Compound; Space group; System; Functional; Remark; Result
Pb segregant at the N-terminated Cu(111)/TiN(111) coincidence interface; -; one solute atom per 0.66 nm², matched at 4:3 surface cells, rotated by 30°, TiN strained by -2.4% and -2.4%; r²SCAN; "not checked against measurements; an idealized interface, with no sites tried inside the TiN"; ΔE_seg^s, bulk Cu substitutional site → TiN fracture surface (negative if segregation is favored) -3.61 eV
monoclinic zirconium dioxide; P2₁/c; C_O–N_O, charge 0, spin 1/2, on the O site with 4 Zr at a mean 2.21 Å and the O site with 3 Zr at a mean 2.09 Å, about C1 symmetry, nucleus: C with 1 N at 1.41 Å and 4 Zr at 2.13 to 2.46 Å, part of the defect, 1.41 Å from the atom with the most spin; DD-PBE0 on HSE06 geometries; this charge is never the stable one; "isotropic ¹³C hyperfine coupling constant 3.95 MHz; axial component b of the carbon-13 hyperfine tensor (A∥ = a + 2b) 30.1 MHz; local spin population from Voronoi analysis 0.353 electrons"
the gas-phase abstraction NbH3Cp2 + NH2 → NbH2Cp2 + NH3; -; -; ωB97X-D3(BJ); -; "new N–H bond length in the second product 1.01 Å; Mayer bond order of the second product's new nitrogen–hydrogen bond 1.00; partial atomic charge of nitrogen in the second product (Hirshfeld method) -0.33 e"
gas-phase formation of Al(CH₃)₂I and SiH₂ClI from Al(CH₃)₂Cl and SiH₂I₂ via ligand exchange; -; -; transition-state theory with Eckart tunneling on PBE0-D3(BJ)//ωB97X-D3(BJ); not checked against measurements; "log10(k_∞/cm³ molecule⁻¹ s⁻¹) at 100 °C -20.3; log10(k_∞/cm³ molecule⁻¹ s⁻¹) at 200 °C -19.3; log10(k_∞/cm³ molecule⁻¹ s⁻¹) at 300 °C -18.5; log10(k_∞/cm³ molecule⁻¹ s⁻¹) at 400 °C -18.0"